Simulation summary

r2SCAN meta-GGA predicts that TiCoCu (I4mm, No. 107) (under 2.5 GPa) has an average volume per atom of 12.6 Å³/atom. r2SCAN+D3(BJ) gives C<sub>8</sub>H<sub>5</sub>IN<sub>2</sub>O<sub>6</sub> (P-1, No. 2) a formation energy of -0.23 eV atom⁻¹.